DFT results

revTPSS gives LaScOTe<sub>2</sub> (No. 129) an energy of formation of -2.12 eV per atom.

PET-OMat-S (machine-learned potential) predicts that ZrZnInAl (No. 47) has an energy of formation of -0.35 eV per atom.

PET-MAD-S 1.6 (machine-learned potential) gives InAl<sub>3</sub>P<sub>3</sub>As (No. 25) an energy of formation of -0.60 eV per atom.

DFT-r2SCAN predicts that Cd<sub>5</sub>ZnS<sub>2</sub>Te<sub>4</sub> (No. 8) has an energy of formation of -0.62 eV per atom.

TM predicts that Cs<sub>3</sub>MoO<sub>3</sub>Br<sub>3</sub> (No. 146) (remark: doubtful: it includes the strain energy of another functional's geometry) has an energy of formation of -1.87 eV per atom.

SCAN+rVV10 predicts that PtCu<sub>4</sub>Ni<sub>2</sub> (No. 2) (remark: doubtful: it includes the strain energy of another functional's geometry) has an energy of formation of -0.05 eV per atom.

MACE-MPA-0 (machine-learned potential) gives Mg2Au2AsSb (P3m1) an energy of formation of -0.32 eV per atom.

DFT-PBEsol gives TiSiSe (P4/nmm) an energy of formation of -0.96 eV per atom.

rVV10 predicts that Ti<sub>2</sub>Ru (No. 164) (remark: doubtful: it includes the strain energy of another functional's geometry) has an energy of formation of -0.46 eV per atom.

DFT-HSE06 predicts that inverse Heusler Fe<sub>2</sub>CoSi (No. 216) (remark: doubtful) has an energy of formation of -0.23 eV per atom.

r2SCAN+rVV10 predicts that GeGa<sub>4</sub>Se<sub>7</sub> (No. 164) has an energy of formation of -0.47 eV per atom.

DFT-PBEsol gives SnSb4Se7 (P-3m1) (remark: doubtful: it includes the strain energy of another functional's geometry) an energy of formation of -0.29 eV per atom.

DFT (LDA) predicts that Ru<sub>3</sub>CoNi<sub>4</sub> (No. 123) (remark: doubtful: it includes the strain energy of another functional's geometry) has an energy of formation of 0.15 eV per atom.

DFT-PBEsol predicts that PbZn<sub>2</sub>SnS<sub>4</sub> (No. 47) has an energy of formation of -0.37 eV per atom.

rVV10 gives C<sub>3</sub>H<sub>5</sub>AuClN (No. 11) an energy of formation of -0.16 eV per atom.

DFT-r2SCAN predicts that SrRu<sub>2</sub>SiP (No. 107) has an energy of formation of -0.89 eV per atom.

DFT-PBEsol predicts that Zn<sub>4</sub>Pd<sub>2</sub>GaAl (No. 187) has an energy of formation of -0.37 eV per atom.

r2SCAN+D3(BJ) predicts that GaAlSTeSe (No. 1) (ordered P1 structure with 43% unlike-atom pairs) (remark: doubtful: it includes the strain energy of another functional's geometry) has an energy of formation of -0.77 eV per atom.

DFT (LDA) predicts that SrHOBr (P63mc) (remark: doubtful: it includes the strain energy of another functional's geometry) has an energy of formation of -2.28 eV per atom.

PET-OMAD-S (machine-learned potential) gives Pd5ZnSb (P4/mmm) an energy of formation of -0.40 eV per atom.

DFT-r2SCAN gives AgAlZr2O6 (Pmm2) an energy of formation of -2.83 eV per atom.

N12 gives C<sub>14</sub>H<sub>14</sub>N<sub>4</sub>S<sub>6</sub> (No. 2) (remark: doubtful: it includes the strain energy of another functional's geometry) an energy of formation of -0.02 eV per atom.

r2SCAN+rVV10 predicts that Cr<sub>4</sub>ZnGa (No. 129) (remark: not the ground state; doubtful: it includes the strain energy of another functional's geometry) has an energy of formation of 0.10 eV per atom.

DFT-r2SCAN gives Co5Ni6Al (Immm) an energy of formation of -0.12 eV per atom.